First-principles data

Crystal	System	Method	Remark	Total electron impact ionisation cross-section at 10 eV [Å²]	Total electron impact ionisation cross-section at 12 eV [Å²]	Total electron impact ionisation cross-section at 15 eV [Å²]	Total electron impact ionisation cross-section at 20 eV [Å²]	Total electron impact ionisation cross-section at 30 eV [Å²]	Total electron impact ionisation cross-section at 50 eV [Å²]
gaseous Se(NH2)(NEt2)	name: amido(diethylamido)selenium	binary-encounter-Bethe (BEB) theory on G0W0 levels//ωB97X-D3(BJ)	not checked against measurements	0.535	1.52	3.85	8.60	15.4	20.7
gaseous AlMe(CF3)	name: methyl(trifluoromethyl)aluminium	binary-encounter-Bethe (BEB) theory on G0W0 levels//ωB97X-D3(BJ)	not checked against measurements	0.205	0.536	1.25	3.32	6.81	9.99